formula  space group  system  theory  result
AlGaSSe2  Cc  -  TASK  directional harmonic mean hole mass ⟨1/m_h*⟩⁻¹ 1.256 m₀
Sc-Ir-Al compound Sc2IrAl  P4/mmm  -  SCAN+rVV10  DOS near E_F (about ±0.4 eV) 0.438 states/eV per atom
Y-Au-Cu-Zn compound Y4AuCu2Zn  R-3m  (10-10) face, thickness t = 5.7 Å  r2SCAN meta-GGA  surface energy per unit area 1.21 J m-2
Pb4SnS2Se3  R-3m  (11-20) surface, 6.4 Å film  DFT (PBEsol)  electron affinity 3.98 eV